DFT results

Cm3CdO4 (R-3m, #166), neutral Cd vacancy (VCd), 32-atom cell by HSE → net spin moment of the cell 0.059 μB, largest spin moment on one atom 6.585 μB
chalcopyrite-type ZnSnSb2, vanadium on the Sn site, 25% V by Hartree-Fock (remark: doubtful: the moment doesn't fit the electron count, so bands are partly filled on this k-mesh) → net spin moment of the cell 1.5 μB, largest spin moment on one atom 2.149 μB
CoPt3 (P-6m2, #187), Mn on the Co site (MnCo), 1 in 9 by HSE12s (remark: doubtful) → net spin moment of the cell 28.3 μB
Hf2TiGeO8 (P2/m, #10), Nb on the Hf site (NbHf), 1 in 4 by GGA-PBEsol (remark: doubtful) → net spin moment of the cell 0.370 μB, largest spin moment on one atom 0.108 μB
FrCdCl3 (P6_3/mmc, #194), Te on the Cl site (TeCl), 1 in 18 by mBJ → net spin moment of the cell 1 μB, largest spin moment on one atom 0.511 μB
NaPb2O6I (P21/c), Cl substituting for O (site 1 of 3), 1 in 24 by GGA-PBEsol → net spin moment of the cell 1 μB, largest spin moment on one atom 0.158 μB
CsK2CdF5 (Immm, #71), neutral F vacancy (VF) (next to 1 Cd), 36-atom cell by r²SCAN → net spin moment of the cell 1 μB, largest spin moment on one atom 0.121 μB
ordered Mg0.25Zn0.75Se (P-43m, #215), neutral Zn vacancy (VZn), 32-atom cell by DFT-LDA (remark: doubtful: the moment doesn't fit the electron count, so bands are partly filled on this k-mesh) → net spin moment of the cell 0.888 μB, largest spin moment on one atom 0.146 μB